{"compound": "Y2Pt3AgSi4", "space_group": "P-4m2", "method": "r2SCAN", "Si 3p PDOS per atom integrated over occupied states": 3.0, "DOS-weighted average of E − EF over occupied Si 3p states [eV]": -4.08}
{"compound": "orthorhombic GaAg3Ba4", "space_group": "No. 25", "method": "r2SCAN", "Ga 4p PDOS per atom integrated over occupied states": 3.0, "DOS-weighted average of E − EF over occupied Ga 4p states [eV]": -1.14}
{"compound": "tetragonal Pt2CaB2C", "space_group": "No. 139", "method": "r2SCAN", "Pt 5d PDOS per atom integrated over occupied states": 8.9, "DOS-weighted average of E − EF over occupied Pt 5d states [eV]": -4.36, "B 2p PDOS per atom integrated over occupied states": 2.6, "DOS-weighted average of E − EF over occupied B 2p states [eV]": -5.55, "C 2p PDOS per atom integrated over occupied states": 3.6, "DOS-weighted average of E − EF over occupied C 2p states [eV]": -4.00}
{"compound": "CaCoSi3", "space_group": "I4mm", "method": "r2SCAN", "Co 3d PDOS per atom integrated over occupied states": 8.1, "DOS-weighted average of E − EF over occupied Co 3d states [eV]": -1.94, "Si 3p PDOS per atom integrated over occupied states": 3.0, "DOS-weighted average of E − EF over occupied Si 3p states [eV]": -3.74}
{"compound": "monoclinic C5H3ClN6Pd", "space_group": "No. 15", "method": "r2SCAN+rVV10", "H 1s PDOS per atom integrated over occupied states": 0.7, "occupied H 1s band center relative to the valence band maximum [eV]": -5.90, "Cl 3p PDOS per atom integrated over occupied states": 5.5, "occupied Cl 3p band center relative to the valence band maximum [eV]": -1.42}
{"compound": "cubic Fe4MoNb", "space_group": "No. 216", "method": "r2SCAN", "Nb 4d PDOS per atom integrated over occupied states": 4.3, "DOS-weighted average of E − EF over occupied Nb 4d states [eV]": -2.40, "Mo 4d PDOS per atom integrated over occupied states": 5.4, "DOS-weighted average of E − EF over occupied Mo 4d states [eV]": -2.16, "Fe 3d PDOS per atom integrated over occupied states": 6.7, "DOS-weighted average of E − EF over occupied Fe 3d states [eV]": -2.69}
{"compound": "Nb14RuPt", "space_group": "Cmmm", "method": "r2SCAN", "Nb 4d PDOS per atom integrated over occupied states": 4.2, "DOS-weighted average of E − EF over occupied Nb 4d states [eV]": -1.86, "Ru 4d PDOS per atom integrated over occupied states": 7.2, "DOS-weighted average of E − EF over occupied Ru 4d states [eV]": -2.79, "Pt 5d PDOS per atom integrated over occupied states": 8.7, "DOS-weighted average of E − EF over occupied Pt 5d states [eV]": -4.44}
{"compound": "MoFeNi6", "space_group": "P4/mmm", "method": "r2SCAN", "Mo 4d PDOS per atom integrated over occupied states": 5.4, "DOS-weighted average of E − EF over occupied Mo 4d states [eV]": -3.63, "Fe 3d PDOS per atom integrated over occupied states": 6.5, "DOS-weighted average of E − EF over occupied Fe 3d states [eV]": -4.04, "Ni 3d PDOS per atom integrated over occupied states": 8.8, "DOS-weighted average of E − EF over occupied Ni 3d states [eV]": -2.49}